First-principles data

Within DFT (r2SCAN), Mn3WO6 (R-3) is found to have a noncollinear stabilization energy relative to the most stable collinear configuration of 0.6 meV per magnetic atom, a noncollinear stabilization energy with the crystal structure held fixed of 1.0 meV per magnetic atom, a stabilisation energy of non-coplanar magnetic order with respect to the lowest-energy planar or collinear order of 0.0 meV per magnetic atom, an energy lowering from the trial's own spin structure to the most stable one found, whether collinear or non-collinear of 0.6 meV per magnetic atom, an angle between moments on the nearest non-collinearly aligned neighbours of 74 deg and a net magnetization per magnetic atom after relaxation of the spin directions of 0.00 μB.
Y2MnOs3 (P63/mmc) was studied in DFT (r2SCAN), where its noncollinear stabilization energy relative to the most stable collinear configuration equals 0.0 meV per magnetic atom, its noncollinear stabilization energy with the crystal structure held fixed equals 0.0 meV per magnetic atom, its stabilisation energy of non-coplanar magnetic order with respect to the lowest-energy planar or collinear order equals 0.0 meV per magnetic atom, its energy lowering from the trial's own spin structure to the most stable one found, whether collinear or non-collinear equals 0.0 meV per magnetic atom, its net magnetization per magnetic atom after relaxation of the spin directions equals 0.00 μB and its magnetization allowing for noncollinear spins equals 0.00 T.
Li3Ni4SbO8 (C2/m) was studied in r2SCAN+rVV10, where its noncollinear stabilization energy relative to the most stable collinear configuration equals 0.0 meV per magnetic atom, its noncollinear stabilization energy with the crystal structure held fixed equals 0.0 meV per magnetic atom, its stabilisation energy of non-coplanar magnetic order with respect to the lowest-energy planar or collinear order equals 0.0 meV per magnetic atom, its energy lowering from the trial's own spin structure to the most stable one found, whether collinear or non-collinear equals 2.6 meV per magnetic atom, its net magnetization per magnetic atom after relaxation of the spin directions equals 0.00 μB and its magnetization allowing for noncollinear spins equals 0.00 T.
Within DFT (r2SCAN), MnNi2 (I41/amd) is found to have a noncollinear stabilization energy relative to the most stable collinear configuration of 4.8 meV per magnetic atom, a noncollinear stabilization energy with the crystal structure held fixed of 3.3 meV per magnetic atom, a stabilisation energy of non-coplanar magnetic order with respect to the lowest-energy planar or collinear order of 0.0 meV per magnetic atom, an energy lowering from the trial's own spin structure to the most stable one found, whether collinear or non-collinear of 4.8 meV per magnetic atom, an angle between moments on the nearest non-collinearly aligned neighbours of 119 deg and a net magnetization per magnetic atom after relaxation of the spin directions of 0.88 μB.
Cr5N6 (P6_3/mcm) was studied in DFT (r2SCAN), where its noncollinear stabilization energy relative to the most stable collinear configuration equals 0.0 meV per magnetic atom, its noncollinear stabilization energy with the crystal structure held fixed equals 0.0 meV per magnetic atom, its stabilisation energy of non-coplanar magnetic order with respect to the lowest-energy planar or collinear order equals 0.0 meV per magnetic atom, its energy lowering from the trial's own spin structure to the most stable one found, whether collinear or non-collinear equals 0.0 meV per magnetic atom, its net magnetization per magnetic atom after relaxation of the spin directions equals 0.00 μB and its magnetization allowing for noncollinear spins equals 0.00 T.
Within DFT (r2SCAN), Mn2Ni (Pnma) is found to have a noncollinear stabilization energy relative to the most stable collinear configuration of 0.0 meV per magnetic atom, a noncollinear stabilization energy with the crystal structure held fixed of 0.0 meV per magnetic atom, a stabilisation energy of non-coplanar magnetic order with respect to the lowest-energy planar or collinear order of 0.0 meV per magnetic atom, an energy lowering from the trial's own spin structure to the most stable one found, whether collinear or non-collinear of 0.0 meV per magnetic atom, a net magnetization per magnetic atom after relaxation of the spin directions of 0.00 μB and a magnetization allowing for noncollinear spins of 0.00 T.